Calculated properties

Crystal; Case; Functional; Remark; Result
thermal atomic layer deposition of Ni2Al3 from sequential pulses of Ni(acac)2 and Al(CH3)3 on the Al-terminated Ni2Al3(10-11) surface; doses: 10 Pa for 2 s then 100 Pa for 10 s, with 5 s purges, acac: acetylacetonate; a mean-field microkinetic model on rev-vdW-DF2 (worse than guessing on published processes); "this model missed its lab check; the precursor already loosens a ligand as it lands; the model has no sink for the precursor's carbon, so any that stays limits growth; no growth of Ni2Al3, with solid C favoured; that may be false, as this functional puts deposition too far uphill"; "net Al growth per cycle (100 °C) 0.00 atoms/nm²; net Ni growth per cycle (100 °C) 0.00 atoms/nm²; net Al growth per cycle (200 °C) 0.00 atoms/nm²; net Ni growth per cycle (200 °C) 0.00 atoms/nm²; net Al growth per cycle (300 °C) 0.00 atoms/nm²; net Ni growth per cycle (300 °C) 0.00 atoms/nm²"
insertion reaction TiI4 + GeH2 → Ti(GeH2I)I3 in the gas phase; -; PBE0-D3(BJ)//ωB97X-D3(BJ); the same calculation in ωB97M-V missed its lab check on activation energies; transition-state enthalpy at 298 K (relative to the separated reactants, singlet path, step 2 of 2) -129.4 kJ/mol